{"compound": "amorphous Ga-Zn-O with Ga:Zn = 5:1", "system": "Ga atom (bonded to 5 O; to 4 O without the defect; 3.57 Å from the defect) at interstitial H (charge -1; as a hydroxyl; nearest metals Ga at 2.2 Å, Zn at 2.5 Å, Ga at 2.5 Å, Ga at 2.7 Å and Ga at 3.1 Å)", "method": "HSE06 on r²SCAN geometries", "remark": "such values missed their lab check; a learned potential made the glass; metals trap two of the electrons; includes a lasting rearrangement of the glass", "⁷¹Ga QCC (C_Q) [MHz]": -9.7}
{"compound": "amorphous Ga2O3", "system": "Ga atom (bonded to 4 O; 4.00 Å from the defect) at interstitial H (charge +1; as a hydroxyl; nearest metals Ga at 2.4 Å, Ga at 2.5 Å, Ga at 3.0 Å, Ga at 3.1 Å and Ga at 3.2 Å)", "method": "HSE06 on r²SCAN geometries", "remark": "such values missed their lab check; a learned potential made the glass", "⁷¹Ga QCC (C_Q) [MHz]": 18.1}
{"compound": "amorphous In-Ga-O with In:Ga = 1:5", "system": "Ga atom (bonded to 5 O; 3.78 Å from the defect) at an O vacancy holding one H (charge -1; as H on metal; the missing O was bonded to 3 Ga; nearest metals Ga at 1.8 Å, Ga at 1.8 Å, Ga at 2.6 Å, Ga at 3.4 Å and Ga at 3.5 Å)", "method": "DFT (r2SCAN)", "remark": "such values missed their lab check; a learned potential made the glass; metals trap two of the electrons, and in HSE06 such forms are almost never as stable as charge +1; includes a lasting rearrangement of the glass", "⁷¹Ga QCC (C_Q) [MHz]": -16.7, "quadrupolar asymmetry": 0.67}
{"compound": "amorphous Ga-Zn-O with Ga:Zn = 2:1", "system": "Ga atom (bonded to 4 O; 2.94 Å from the defect) at an O vacancy (charge 0; the missing O was bonded to 2 Ga and 1 Zn; nearest metals Ga at 1.5 Å, Ga at 1.5 Å, Zn at 2.3 Å, Ga at 2.9 Å and Ga at 3.3 Å)", "method": "HSE06 on r²SCAN geometries", "remark": "such values missed their lab check; a learned potential made the glass; the sign means little, as η is near 1", "⁷¹Ga QCC (C_Q) [MHz]": -18.4}
{"compound": "amorphous Ga-Zn-O with Ga:Zn = 1:1", "system": "Ga atom (bonded to 4 O at 1.81 to 1.87 Å), non-defective cell, melt-quench realization 7", "method": "LAK on r²SCAN geometries", "remark": "such values missed their lab check; a learned potential made the glass", "⁷¹Ga QCC (C_Q) [MHz]": 16.8}
{"compound": "amorphous In-Ga-Zn oxide (In:Ga:Zn = 1:4:1)", "system": "Ga atom (bonded to 4 O; 2.64 Å from the defect) at interstitial H (charge -1; as H on metal; nearest metals Ga at 1.7 Å, Ga at 1.8 Å, Ga at 2.6 Å, Zn at 2.7 Å and In at 3.1 Å)", "method": "DFT (r2SCAN)", "remark": "such values missed their lab check; a learned potential made the glass; usually not the lowest form at this charge", "⁷¹Ga QCC (C_Q) [MHz]": 11.8, "quadrupolar asymmetry": 0.84}
{"compound": "amorphous In-Ga-Zn oxide (In:Ga:Zn = 2:3:1)", "system": "Ga atom (bonded to 5 O and 1 H; to 6 O without the defect; 2.16 Å from the defect) at an O vacancy holding one H (charge +1; as H on metal; the missing O was bonded to 2 In and 2 Ga; nearest metals Ga at 1.9 Å, Ga at 2.2 Å, In at 2.4 Å, In at 2.4 Å and Zn at 3.5 Å)", "method": "HSE06 on r²SCAN geometries", "remark": "such values missed their lab check; a learned potential made the glass", "⁷¹Ga QCC (C_Q) [MHz]": 17.1}
{"compound": "amorphous In-Ga-O with In:Ga = 1:2", "system": "Ga atom (bonded to 4 O; to 5 O without the defect; 2.19 Å from the defect) at an O vacancy holding one H (charge +1; as H on metal; the missing O was bonded to 3 Ga; nearest metals Ga at 1.7 Å, Ga at 1.9 Å, Ga at 2.2 Å, In at 3.2 Å and Ga at 3.7 Å)", "method": "HSE06 on r²SCAN geometries", "remark": "such values missed their lab check; a learned potential made the glass; includes a lasting rearrangement of the glass", "⁷¹Ga QCC (C_Q) [MHz]": -17.8}